hybrid DFT (HSE06) predicts that cubic titanium trialuminide has a near-Fermi-level density of states (DOS, window half-width ≈ 0.2 eV) of 0.436 states/eV per atom and a ⟨v$_{F}$⟩ of 6.800 10⁵ m/s. optB88-vdW gives Bi substituting for Pd in PdIn (space group Pm-3m) (1 in 16) a near-Fermi-level density of states (DOS, window half-width ≈ 0.4 eV) of 0.325 states/eV per atom. PET-OMat-S (machine-learned potential) gives Ca$_{4}$Ir$_{4}$RuAu$_{3}$ (space group P2/m) a cell volume per atom of 19.2 Å³ per atom. r2SCAN+D3(BJ) gives Cs$_{2}$LiAgCl$_{4}$ (space group P4mm) a formation energy from the elements of -1.86 eV per atom. DFT (PBEsol) gives CaAg$_{2}$GaS$_{4}$ (space group I$\bar{4}$2m) a lowest zone-center optical phonon frequency (negative if imaginary) of 14.38 cm-1. DFT (LDA) gives a PdFeOTe(100) slab (space group P4/nmm) (7.7 Å slab) a calculated energy gap of 0.00 eV. DFT (PBEsol) predicts that a neutral vanadium vacancy (Vac$_\text{V}$) in TiV$_{2}$MoO$_{10}$ (space group P4) (28-atom cell, μ$_{i}$ = μ$_{i}$(pure element)) has a formation energy E$_{f}$ of 10.60 eV. hybrid DFT (HSE06) predicts that a Zn$_{3}$S$_{2}$Te(11$\bar{2}$0) slab (space group P3m1) (7.9 Å slab) has a nearest-neighbor distance averaged over all atoms of 2.346 Å, a separation of the film's two opposite outermost atomic planes of 7.068 Å and a smallest interatomic separation of 2.269 Å. DFT (LDA) predicts that a sheet of ScHf3Te8 (space group C2/m) (1 layer) (remark: doubtful) has a WF of 5.55 eV. HISS gives FrAgSnCl$_{4}$F$_{2}$ (space group C2) a directionally averaged hole effective mass (harmonic mean) of 3.076 m_e, a G$_{Hill}$ of 4.00 GPa, an isotropic Young's modulus in the Voigt–Reuss–Hill (VRH) scheme of 10.52 GPa, a highest zone-center phonon frequency of the computed cell of 550.5 cm-1, a Poisson's ratio (Hill) of 0.315 and a speed of sound (longitudinal, polycrystalline) of 1.963 km/s. hybrid DFT (HSE06) gives Ti$_{4}$Pt$_{4}$GeSi$_{3}$ (space group I$\bar{4}$2m) a calculated largest E$_{g}$ near the Fermi energy of 1.665 eV and a calculated ε(lowest unoccupied) − ε(highest occupied) of 1.665 eV. DFT (PBEsol) predicts that Ag substituting for Rh in Ca2RhNiGe2 (space group P-4m2) (1 in 4) has a substitution energy of 1.16 eV. PBEsol+DMFT predicts that a TlFeS$_{2}$(100) slab (space group C2/m) (5.0 Å slab) has a largest screened d-shell local moment in the paramagnetic phase of 1.466 Bohr magnetons and an instantaneous d-shell moment (maximum over sites) of 2.236 Bohr magnetons. r2SCAN+rVV10 predicts that substitutional Hg on the Al site (Hg$_\text{Al}$) in CoAl$_{2}$S$_{4}$ (space group I4$_{1}$/amd) (substitution level 1/8) (remark: not the ground state; doubtful: the moment doesn't fit the electron count, so bands are partly filled on this k-mesh) has a total magnetic moment per cell of 11.44 Bohr magnetons and a maximum site-projected spin moment of 2.393 Bohr magnetons. hybrid DFT (HSE06) predicts that a (11-20) film of KNaGe2As2 (about 8 Å thick, with Li for the outermost Na) (remark: doubtful: the cells may differ in a second way, such as a distortion that only some of them made, so their differences needn't come from the stated change) has a VBM depth below vacuum of 3.30 eV. PET-OMat-S (machine-learned potential) predicts that a neutral P interstitial in Sr2Pt6BP (space group R-3m) (30-atom cell, from the pure elements) has a formation energy E$_{f}$ of 0.45 eV. DFT (PBEsol) predicts that Sc$_{2}$TiRh$_{3}$ (space group P4/mmm) has a lowest zone-center optical phonon frequency (negative if imaginary) of 89.19 cm-1. hybrid DFT (HSE06) gives ZnHg$_{2}$SeTe$_{2}$ (space group C2) a directionally averaged hole effective mass (harmonic mean) of 0.672 m_e. GAM gives Mo$_{2}$RhCo (space group Pmmm) a cell volume per atom of 13.9 Å³ per atom. r2SCAN+D3(BJ)-ATM predicts that a Ga$_{5}$As$_{4}$Sb(100) slab (space group I$\bar{4}$) (18.2 Å slab) (remark: doubtful: it includes the strain energy of another functional's geometry) has a surface formation energy of 1.12 J m⁻². r2SCAN+SOC gives a neutral Cu vacancy (V$_\text{Cu}$) (site 6 of 8) in RuCu$_{8}$Al$_{3}$ (space group P3m1) (supercell size: 36 atoms) a near-Fermi-level density of states (DOS, window half-width ≈ 0.4 eV) of 0.365 states/eV per atom. DFT (PBEsol) gives Hf$_{2}$ZnC (space group P6$_{3}$/mmc) a K$_{0}$ of 132 GPa. DFT (r2SCAN) predicts that a MoRh$_{4}$Pt$_{4}$(100) slab (space group I4/mmm) (4.1 Å slab) has a WF of 5.27 eV. DD-PBE0 predicts that a neutral Hf vacancy (V$_\text{Hf}$) in HfSeH$_{2}$ (space group R3m) (supercell size: 32 atoms) (remark: doubtful: the moment doesn't fit the electron count, so bands are partly filled on this k-mesh) has a calculated largest E$_{g}$ near the Fermi energy of 0.612 eV, a calculated ε(lowest unoccupied) − ε(highest occupied) of 0.000 eV, a total magnetic moment per cell of 1 Bohr magnetons and a maximum site-projected spin moment of 0.269 Bohr magnetons.